DFT results

## a 5-atom Al cluster on monolayer 1T-HfS2, lowest heaped or upright form
r²SCAN+rVV10 results
shortest Al-Al bond length in the cluster: 2.50 angstrom
min. distance to a surface sulfur atom: 2.30 angstrom
q_B(cluster): 3.64 e
cluster-projected net spin moment, Hirshfeld scheme: 0.6 Bohr magnetons
cluster–support adhesion energy, E_adh (gas-phase cluster fixed in the adsorbed geometry as reference, positive for binding): 4.32 eV

## the reaction Ru(acac)2(CO)2* → Ru(acac)(CO)2* + acac* on Ru/Si-terminated CsCl-type RuSi(110), acac: acetylacetonate
r²SCAN+rVV10//rev-vdW-DF2 results
remark: the same calculation in rev-vdW-DF2 missed its lab check; DFT didn't follow the whole path
forward barrier E_a,fwd, referenced to the adsorbed reactant: 0.71 eV

## β-trisilicon tetranitride, oxygen-vacancy pair (O_N–v_N), 3-fold Si-coordinated N site (mean distance 1.73 Å) and 3-fold Si-coordinated N site (mean distance 1.74 Å), total magnetic moment 1 μB for q = +1 and 0 μB for q = 0
DD-r²SCAN results
remark: one charge is never the lowest (negative U); such values missed their lab check
free-to-bound emission linewidth at 0 K (electron capture in charge state +1): 0.65 eV
photoluminescence linewidth at 0 K for recombination of a valence-band hole with the defect in charge state 0: 0.60 eV

## W (wolfram) (Im3̄m), ordered V-for-W substitution (1 per 16 W sites), charge-neutral W₁₅V cell with Pm-3m symmetry
r2SCAN results
remark: good to about 1 Å³
(V_alloy − V_host) per V atom: -2.6 Å³

## an antiparallel bilayer of HfS2 on GaS sliding from AbbA BaC to AbbA CbA stacking, sites lettered from the bottom, anions in capitals, strained to a common lattice
rev-vdW-DF2 results
remark: not checked against measurements; this method probably binds layers somewhat too strongly
interlayer binding energy (in AbbA CbA stacking): 17.69 meV/Å²
sliding barrier out of AbbA CbA stacking: 21.86 meV per unit cell
sliding barrier per area (out of AbbA CbA stacking): 1.939 meV/Å²
sliding activation energy out of AbbA BaC stacking: 6.61 meV per unit cell

## c-elemental silicon, germanium-sulfur pair (Ge_Si–S_Si), charge +1, spin 1/2, about C3v symmetry, nucleus: Si with 4 Si at 2.35 to 2.36 Å, 5.76 Å from the atom with the most spin, mean of 3 alike
r²SCAN on HSE06 geometries results
remark: the isotropic part lacks core polarization
²⁹Si isotropic hyperfine coupling constant: -27.3 MHz
anisotropic part b of the silicon-29 hyperfine interaction (where A∥ = a + 2b): -1.57 MHz

## 4H-carborundum, magnesium-titanium pair (Mg_Si–Ti_Si), 4H polytype, charge 0, spin 1, on the quasi-cubic site of Si and the quasi-cubic site of Si, about C1 symmetry, nucleus: Si with 4 C at 1.86 to 1.88 Å, 1.86 Å from the atom with the most spin
r²SCAN on HSE06 geometries results
remark: the ground state is unsure
atomic spin population (Voronoi partitioning): 0.001 electrons

## reaction Ti(CH3CH(CH2)O)(CH3CH(CH3)O)3* → Ti(CH3CH(CH3)O)3* + CH3CH(CH2)O* on Si/Ti-terminated C54-TiSi2(131) (axes a < b < c)
harmonic transition-state theory on rev-vdW-DF2 results
remark: this method missed its lab check on barriers; the saddle has no imaginary mode on a rigid slab
log10 k_f(200 °C) in s⁻¹: 11.4
log10 k_f(300 °C) in s⁻¹: 11.6
log10 k_f(400 °C) in s⁻¹: 11.8
300 °C reverse rate constant per site at unit coverages, log10(k/s⁻¹): -2.4

## sapphire (aluminum(III) oxide), cobalt incorporated on the aluminum sublattice, charge -1, spin 3/2, about C3 symmetry, nucleus: Al with 6 O at 1.89 to 1.93 Å, 2.7 Å from the atom with the most spin
HSE06 results
²⁷Al nuclear quadrupole coupling constant (NQCC): 1.23 MHz
electric field gradient asymmetry parameter: 0.00
atomic spin population (Voronoi partitioning): -0.001 electrons
atomic p spin population ρ_p (PAW sphere): -0.001 electrons

## hexagonal lanthanum sesquioxide (P3̄m1), hafnium-vacancy pair (Hf_La–v_La), charge -3, spin 1/2, about C1 symmetry, nucleus: La with 7 O at 2.32 to 2.76 Å, 6.77 Å from the atom with the most spin
PBEsol on HSE06 geometries results
remark: not fully relaxed; probably depends on the cell's size
atomic spin population (Voronoi partitioning): 0.008 electrons

## amorphous In₂O₃, O atom (bonded to 4 In at 2.08 to 2.33 Å), quenched sample no. 5, free of defects
HSE06 on r²SCAN geometries results
remark: such values missed their lab check; a learned potential made the glass
¹⁷O quadrupole coupling C_Q (eQV_zz/h): 2.16 MHz

## a-Si₂N₂O with coverages of 1.7 nm⁻² for NH₂, 3.4 nm⁻² for OH and 3.4 nm⁻² for NH, etch step (*NH)(*O)Si(OH)2 + H2O(g) + H2O(g) → (*O)Si(OH)3 + *NH2 + H2O(g) (H2O breaking the Si-N back bond, with a second H2O as the proton's relay; once the site has reacted with 1 H2O), scission of the 1.71 Å bond at the Si with starting bonds Si-O 1.62, 1.63, 1.66 Å and Si-N 1.71 Å, in-plane cell area 1.18 nm²
r²SCAN+rVV10 results
remark: this method missed its lab check on barriers; a higher saddle may lie on the way; its edge-sharing tetrahedra may be unusually reactive; one patch of a glass that a learned potential made; one site of one small amorphous model; the surface is metastable, as it has a lower form
activation energy E_a with respect to the adsorbed reactant state: 2.11 eV
transition state energy E_TS referenced to the free reactants: 0.52 eV
reverse activation energy relative to the adsorbed products: 0.47 eV
effective activation energy E_a,eff (largest rise from any state to any subsequent state, desorption included): 2.27 eV